Calculated properties

YInAlGaO6 (R3) by DFT (PBEsol) → V/N 11 Å³/atom
ReMo3Sb2S4 (Pm) by MACE-MPA-0 (machine-learned potential) → V/N 19 Å³/atom